We ran r2SCAN + T-matrix and Boltzmann transport on boron incorporated on the indium sublattice in bixbyite indium oxide (Ia-3) (C2-symmetric In site, neutral, B relaxed off the site, like an interstitial beside a vacancy, 1e20 defects/cm³) (remark: this method missed its lab check) and found that its average rate of phonon scattering by defects at 0.5 THz is 0.19 ns⁻¹, its average rate of phonon scattering by defects at 1 THz is 3.3 ns⁻¹, its average rate of phonon scattering by defects at 1.5 THz is 25 ns⁻¹, its average rate of phonon scattering by defects at 2 THz is 98 ns⁻¹, its average rate of phonon scattering by defects at 3 THz is 130 ns⁻¹ and its average rate of phonon scattering by defects at 4 THz is 120 ns⁻¹.

We ran HSE06 (partly with r2SCAN force constants) + T-matrix and Boltzmann transport on substitutional selenium in cubic diamond (carbon) (neutral, 1e20 defects/cm³) (remark: the same calculation in r2SCAN missed its lab check; from a small supercell, whose images affect the defect strongly; rough, as an atom is too loosely held to be harmonic; rough, as it relaxed to another structure than r2SCAN's; that move may be an artifact of one k-point; rough, as its distortion may be an artifact of one k-point) and found that its average rate of phonon scattering by defects at 4 THz is 19 ns⁻¹, its average rate of phonon scattering by defects at 6 THz is 94 ns⁻¹, its average rate of phonon scattering by defects at 8 THz is 320 ns⁻¹, its average rate of phonon scattering by defects at 12 THz is 200 ns⁻¹, its average rate of phonon scattering by defects at 16 THz is 180 ns⁻¹ and its average rate of phonon scattering by defects at 24 THz is 170 ns⁻¹.

We ran r2SCAN + T-matrix and Boltzmann transport on beryllium incorporated on the aluminum sublattice in sapphire (alumina) (charge -1, Be relaxed off the site, no free-carrier scattering, 1e20 defects/cm³) (remark: this method missed its lab check on dopants that give free carriers; the defect's scattering is probably a little low) and found that its average rate of phonon scattering by defects at 2 THz is 0.23 ns⁻¹, its average rate of phonon scattering by defects at 3 THz is 1.2 ns⁻¹, its average rate of phonon scattering by defects at 4 THz is 4.1 ns⁻¹, its average rate of phonon scattering by defects at 6 THz is 46 ns⁻¹, its average rate of phonon scattering by defects at 8 THz is 64 ns⁻¹ and its average rate of phonon scattering by defects at 12 THz is 90 ns⁻¹.

When selenium incorporated on the oxygen sublattice in ZnO (zinc oxide) (neutral, 1e20 defects/cm³) is calculated with HSE06 (partly with r2SCAN force constants) + T-matrix and Boltzmann transport (remark: the same calculation in r2SCAN missed its lab check; the longest shear waves are probably too slow), the average rate of phonon scattering by defects at 0.5 THz is 0.024 ns⁻¹ and the average rate of phonon scattering by defects at 1 THz is 0.57 ns⁻¹.

We ran r2SCAN + T-matrix and Boltzmann transport on interstitial H in 4H-SiC (P63mc) (4H polytype, charge +1, no free-carrier scattering, 1e20 defects/cm³) (remark: this method missed its lab check on dopants that give free carriers; the defect's scattering is probably a little low; rough, as an atom is too loosely held to be harmonic) and found that its average rate of phonon scattering by defects at 2 THz is 0.21 ns⁻¹, its average rate of phonon scattering by defects at 3 THz is 2.3 ns⁻¹, its average rate of phonon scattering by defects at 4 THz is 140 ns⁻¹, its average rate of phonon scattering by defects at 6 THz is 48 ns⁻¹, its average rate of phonon scattering by defects at 8 THz is 26 ns⁻¹ and its average rate of phonon scattering by defects at 12 THz is 58 ns⁻¹.

We ran PBEsol (partly with r2SCAN force constants) + T-matrix and Boltzmann transport on aluminum incorporated on the gallium sublattice in GaAs (gallium arsenide) (neutral, 1e20 defects/cm³) (remark: the same calculation in r2SCAN missed its lab check) and found that its average rate of phonon scattering by defects at 0.5 THz is 0.0053 ns⁻¹, its average rate of phonon scattering by defects at 1 THz is 0.10 ns⁻¹, its average rate of phonon scattering by defects at 1.5 THz is 0.80 ns⁻¹, its average rate of phonon scattering by defects at 2 THz is 5.7 ns⁻¹, its average rate of phonon scattering by defects at 3 THz is 31 ns⁻¹ and its average rate of phonon scattering by defects at 4 THz is 4.7 ns⁻¹.

When iron incorporated on the germanium sublattice in zinc-blende GeSi (F-43m) (ordered model, neutral, 1e20 defects/cm³) is calculated with HSE06 (partly with r2SCAN force constants) + T-matrix and Boltzmann transport (remark: the same calculation in r2SCAN missed its lab check; from a small supercell, whose images affect the defect strongly; the real, disordered material conducts heat much less well), the average rate of phonon scattering by defects at 0.5 THz is 0.012 ns⁻¹, the average rate of phonon scattering by defects at 1 THz is 0.19 ns⁻¹, the average rate of phonon scattering by defects at 1.5 THz is 1.0 ns⁻¹, the average rate of phonon scattering by defects at 2 THz is 3.8 ns⁻¹, the average rate of phonon scattering by defects at 3 THz is 26 ns⁻¹ and the average rate of phonon scattering by defects at 4 THz is 29 ns⁻¹.

We ran PBEsol (partly with r2SCAN force constants) + T-matrix and Boltzmann transport on copper incorporated on the boron sublattice in c-boron nitride (charge -2, no free-carrier scattering, 1e20 defects/cm³) (remark: the same calculation in r2SCAN missed its lab check on dopants that give free carriers; the defect's scattering is probably a little low; from a small supercell, whose images affect the defect strongly) and found that its average rate of phonon scattering by defects at 3 THz is 0.80 ns⁻¹, its average rate of phonon scattering by defects at 4 THz is 4.2 ns⁻¹, its average rate of phonon scattering by defects at 6 THz is 440 ns⁻¹, its average rate of phonon scattering by defects at 8 THz is 100 ns⁻¹, its average rate of phonon scattering by defects at 12 THz is 66 ns⁻¹ and its average rate of phonon scattering by defects at 16 THz is 130 ns⁻¹.